Computed values

glassy TiSi2O6, reaction Si-O + NH3 → Si-NH2 + H-O of one molecule with one Si-O bond, for one 1.66 Å Si–O bond chosen for a low-energy transition state, attacked Si bonded to 4 O, leaving O bonded to 1 Si and 1 Ti with a bond angle of 142°; r²SCAN+rVV10 (remark: a learned potential made the glass; other bonds change too; the highest of 2 saddles; rough, as the saddle's unstable mode wasn't resolved; counted from a lower form of the glass); zero-point correction to the transition-state energy (relative to the free gas and the empty glass): 0.13 eV